Computed values

HfZrO4 in Pc, Y on Zr's site next to interstitial H, polar orthorhombic phase, Hf and Zr in alternate (001) planes, charge -1, spin 1/2, about C1 symmetry, nucleus: Zr with 7 O at 2.05 to 2.25 Å, 3.53 Å from the atom with the most spin
functional: PBEsol on HSE06 geometries
remark: hardly checked against measurements for such a metal; this charge is never the stable one; the orbital term is left out, and may be large; the isotropic part lacks core polarization
⁹¹Zr anisotropic hyperfine coupling constant b (A∥ = a + 2b): 1.47 MHz

m-ZrO₂, (Vac_O–Cl_O) defect complex, charge 0, spin 1/2, on the O site with 3 Zr at a mean 2.09 Å and the O site with 3 Zr at a mean 2.09 Å, about C1 symmetry, nucleus: Zr with 7 O at 2.07 to 2.27 Å, 3.09 Å from the atom with the most spin
functional: DD-PBE0 on HSE06 geometries
remark: hardly checked against measurements for such a metal; the orbital term is left out, and may be large; the isotropic part lacks core polarization
⁹¹Zr anisotropic hyperfine coupling constant b (A∥ = a + 2b): -7.27 MHz

zircon (ZrSiO₄), (Hᵢ–P_Si) defect complex, charge -1, spin 1/2, about C1 symmetry, nucleus: Zr with 8 O at 2.20 to 2.36 Å, with the most spin
functional: hybrid DFT (HSE06)
remark: hardly checked against measurements for such a metal; this charge is never the stable one; the orbital term is left out, and may be large; the isotropic part lacks core polarization
⁹¹Zr anisotropic hyperfine coupling constant b (A∥ = a + 2b): 27.1 MHz

ferroelectric orthorhombic HfO₂, (Vac_O–Zr_Hf) defect complex, charge -1, spin 1/2, on the O site with 4 Hf at a mean 2.18 Å, about C1 symmetry, nucleus: Zr with 6 O at 2.10 to 2.42 Å, part of the defect and with the most spin
functional: DD-PBE0 on HSE06 geometries
remark: hardly checked against measurements for such a metal; the electron may be partly the host's own; the orbital term is left out, and may be large; the isotropic part lacks core polarization
⁹¹Zr anisotropic hyperfine coupling constant b (A∥ = a + 2b): 10.1 MHz

cubic Y₂O₃, (Zr_Y–Ge_Y) defect complex, charge +1, spin 1/2, on the Y site with 6 O at a mean 2.28 Å and the Y site with 6 O at a mean 2.28 Å, about C1 symmetry, nucleus: Zr with 6 O at 2.00 to 2.21 Å, part of the defect, 3.87 Å from the atom with the most spin
functional: PBEsol on HSE06 geometries
remark: this charge is never the stable one; the isotropic part lacks core polarization
⁹¹Zr anisotropic hyperfine coupling constant b (A∥ = a + 2b): 0.34 MHz